Within optB88-vdW, kotulskite (PdTe) in P63/mmc is found to have a DOS within ~0.4 eV of E_F of 0.533 states/eV per atom.
P(N) in MAX-phase InNZr2 (25% P doping) was studied in LDA+SOC, where its DOS within ~0.4 eV of E_F equals 0.447 states/eV per atom.
ScPdGa4 in P21/m was studied in r2SCAN+SOC, where its DOS within ~0.4 eV of E_F equals 0.272 states/eV per atom.
Ba(Sr) in CuO3Sr2 in Immm, #71 (1 out of 10) was studied in DFT (r2SCAN), where its DOS within ~0.4 eV of E_F equals 0.124 states/eV per atom.
As4Cu3La2Pd in C222, #21 was studied in r2SCAN+SOC, where its DOS within ~0.4 eV of E_F equals 0.299 states/eV per atom.
Within hybrid DFT (HSE06), Sb(Sn) (site 2 of 3) in Mg4Pd2Sn5 in P2/m, #10 (1 out of 15) (remark: doubtful: the cells may differ in a second way, such as a distortion that only some of them made, so their differences needn't come from the stated change) is found to have a DOS within ~0.4 eV of E_F of 0.336 states/eV per atom.
Va(Si)[0] in Al6CoSi2 in P31m, #157 (supercell of 27 atoms) was studied in vdW-DF2, where its DOS within ~0.4 eV of E_F equals 0.324 states/eV per atom.
Within HISS, Hf2MoN3 in P-6m2, #187 is found to have a DOS within ~0.4 eV of E_F of 0.349 states/eV per atom.